Computed values

## Cd<sub>3</sub>CaO<sub>4</sub> (Cmmm, #65)
HSE06 results
theoretical band-gap energy: 1.55 eV